{"compound": "GaVC2", "space_group": "P63mc", "method": "DFT-PBEsol", "minimum optical phonon frequency ω_min at the Γ point (imaginary modes negative) [cm-1]": 82.01}
{"compound": "MnSnSe3", "space_group": "R3", "method": "MACE-MPA-0 (machine-learned potential)", "remark": "without LO-TO splitting", "highest-frequency Γ mode without LO–TO splitting [cm-1]": 192}
{"compound": "V3BiSb", "space_group": "R-3m", "system": "ε_biax = +1% in the (0001) plane", "method": "PBEsol+SOC", "theoretical VBM–CBM gap [eV]": 0.0}
{"compound": "Sc2InN3", "space_group": "P-3m1", "method": "PET-MAD-S 1.6 (machine-learned potential)", "elastic stiffness coefficient c44 [GPa]": 106.9}
{"compound": "bcc iron", "lab value": "bulk modulus 169.8 GPa (293 K, soft iron)", "method": "DFT-r2SCAN", "K0 [GPa]": 185}
{"compound": "IrAl3", "space_group": "Pm-3m", "method": "DFT-PBEsol", "remark": "without LO-TO splitting", "highest-frequency Γ mode without LO–TO splitting [cm-1]": 375}
{"compound": "InGa4AlP6", "space_group": "R3", "system": "ε_biax = -2% in the (0001) plane", "method": "DFT-PBEsol", "cell volume per atom [Å³ per atom]": 20}
{"compound": "La6ZnAlC2", "space_group": "P4/mmm", "method": "DFT-PBE", "mean density of states in a window of roughly ±0.2 eV centred on EF [states/eV per atom]": 1.050}
{"compound": "HgSnS3", "space_group": "R-3", "method": "LDA (VWN)", "CBM effective mass [m_0]": 0.07}
{"compound": "ordered In0.5Ga0.5O", "space_group": "R3m", "method": "r2SCAN+rVV10", "mean density of states in a window of roughly ±0.2 eV centred on EF [states/eV per atom]": 0.108}
{"compound": "Au5Hg", "space_group": "P3m1", "method": "PET-OMAD-S (machine-learned potential)", "remark": "without LO-TO splitting", "highest-frequency Γ mode without LO–TO splitting [cm-1]": 151}
{"compound": "ordered AlP0.25As0.75", "space_group": "Pmm2", "method": "PET-OMat-S (machine-learned potential)", "cell volume per atom [Å³ per atom]": 23}
{"compound": "spinel zinc gallate", "space_group": "Fd-3m", "system": "uniaxially strained by +2% along [111]", "method": "MACE-MPA-0 (machine-learned potential)", "cell volume per atom [Å³ per atom]": 11}
{"compound": "HfSiC2", "space_group": "P3m1", "method": "DFT-PBE", "cell length a [Å]": 3.319, "unit cell dimension c [Å]": 11.12, "calculated density [g/cm^3]": 7.219, "average nearest-neighbor distance ⟨dNN⟩ [Å]": 1.992}
{"compound": "Sn2Pb3Si3", "space_group": "Cm", "method": "optB88-vdW", "mean density of states in a window of roughly ±0.2 eV centred on EF [states/eV per atom]": 0.248}
{"compound": "Hf4ZrCN4", "space_group": "R3m", "system": "uniaxially strained by +2.4% along [1-100]", "method": "DFT-PBE", "mean density of states in a window of roughly ±0.2 eV centred on EF [states/eV per atom]": 0.302, "strain energy per atom [meV/atom]": 7.218, "uniaxial stress σ (positive in tension) [GPa]": 8.229}
{"compound": "MgGeN2 (magnesium germanium nitride)", "space_group": "R-3m", "system": "ε_biax = +2% in the (0001) plane", "method": "MACE-MPA-0+D3(BJ) (machine-learned potential)", "remark": "without LO-TO splitting", "highest-frequency Γ mode without LO–TO splitting [cm-1]": 612}
{"compound": "ordered In0.5Ga0.5P", "space_group": "Cm", "system": "uniaxially strained by -0.75% along [100]", "method": "DFT-PBE", "cell length a [Å]": 14.91, "lattice constant b [Å]": 4.045, "unit cell dimension c [Å]": 9.704, "calculated density [g/cm^3]": 4.358, "average nearest-neighbor distance ⟨dNN⟩ [Å]": 2.433, "minimum distance from P to its nearest neighbors [Å]": 2.362}
{"compound": "ordered W0.5Mo0.5S2", "space_group": "P-6m2", "method": "r2SCAN+rVV10", "enthalpy of formation [eV atom⁻¹]": -1.0}
{"compound": "ordered Hf0.25Ti0.75Si", "space_group": "P21/m", "system": "-2.25% strain along the [100] axis, no transverse cell relaxation", "method": "DFT-r2SCAN", "theoretical VBM–CBM gap [eV]": 0.0}
{"compound": "Cu2CdZn2O5", "space_group": "R3m", "method": "DFT-PBE", "mean density of states in a window of roughly ±0.2 eV centred on EF [states/eV per atom]": 0.611}
{"compound": "Li2PtIn", "space_group": "F-43m", "method": "DFT-PBEsol", "mean density of states in a window of roughly ±0.2 eV centred on EF [states/eV per atom]": 0.352, "avg. Fermi velocity vF [10⁵ m/s]": 8.792, "direction-averaged ωp [eV]": 7.100, "ρ × λ (directional average) [10⁻¹⁶ Ω m²]": 9.322}
{"compound": "ordered W0.5Mo0.5O3", "space_group": "Cmcm", "system": "ε_biax = -4.5% in the (001) plane", "method": "DFT (LDA)", "cell volume per atom [Å³ per atom]": 13}
{"compound": "YLuO3", "space_group": "P3m1", "method": "DFT-PBE", "theoretical VBM–CBM gap [eV]": 4.1}